MACE-MPA-0 (machine-learned potential) gives HfWN2 in P-6m2 (remark: without LO-TO splitting) a highest Γ-point phonon frequency of 431 1/cm.